Calculated properties

1. gaseous GaCl2(NiPr2), name: dichloro(diisopropylamido)gallium: PBE0-D3(BJ)//ωB97X-D3(BJ) (remark: not checked against measurements) adiabatic electron affinity 1.16 eV, anion vertical detachment energy 2.26 eV
2. Si(OEt)4 adsorbed on amorphous HfO2 with 6.7 F per nm², coverage 0.84 per nm², intact: rev-vdW-DF2//r2SCAN+rVV10 (remark: not checked against measurements; one small patch, and a learned potential made the glass; the surface is metastable, as it has a lower form) adsorption energy (negative if bound) -1.99 eV
3. reaction Ru(EtCp)2* → Ru(cyclo[C(CHCH3)CHCHCHCH])(EtCp)* + H* on Al-terminated RuAl(100) precovered with 22.3 Ru per nm², 1.61 nm² cell: rev-vdW-DF2 (remark: this method missed its lab check on clean surfaces' barriers; the search may have missed a lower arrangement of the layer; it binds differently on the clean surface) energy of the transition state less that on the clean surface, both relative to the gas -5.68 eV
4. HF-assisted aqueous peroxyacetic acid oxidation of Si-H in the Si(SiH₃)(OH)₂-H model cluster of silicon, 3 further explicit waters, etchant at 1 mol/L, its parts already together, multistep oxidation: ωB97M-V/SMD//B3LYP-D4 (remark: this method missed its lab check) Gibbs energy barrier at 25 °C (largest rise from the reactants or any minimum reached first) 102.6 kJ/mol, log10 of the Eyring rate per bond in s⁻¹ (25 °C, 1 mol/L of preassociated etchant) -5.2
5. amorphous 5:1:6 indium-gallium-zinc oxide, In atom (bonded to 5 O at 2.06 to 2.38 Å), defect-free, quenched sample 7: HSE06 on r2SCAN geometries (remark: such values missed their lab check, which had only other elements; a learned potential made the glass; the sign means little, as η is near 1) quadrupole coupling C_Q of ¹¹⁵In -289 MHz
6. cubic ordered Mg₀.₂₅Zn₀.₇₅Se (P-43m), point defect Oᵢ, an ordered alloy: G₀W₀@r2SCAN + r2SCAN relaxation energies (remark: a lower state may be missing; the host's gap may be too narrow; not converged with the cell's size; not checked against measurements) transition level above valence band (+1/0) 0.12 eV, transition level above valence band (0/-2) 2.03 eV
7. the reaction Ti(CH3NCH2)* → Ti* + CH3NCH2* on Si/Ti-terminated C54-TiSi2(131) (axes a < b < c): rev-vdW-DF2 (remark: this method missed its lab check; no saddle was found on the path) energy of the proposed path's top above the adsorbed reactant 0.70 eV
8. a-InGaZnO₄ surface at a coverage of 6.9 OH/nm², band of the O-H stretch of OH bonded to Ga (one mode per cell) at the reacting site before the step O-H* + MoO2Cl2 → O-MoO2Cl* + HCl, 1.2 nm² cell: r2SCAN+rVV10 (remark: such values missed their lab check in r2SCAN+rVV10; one small patch, and a learned potential made the glass) harmonic wavenumber 3814 cm-1, anharmonic wavenumber (Morse estimate) 3628 cm-1, harmonic wavenumber with D in place of H 2776 cm-1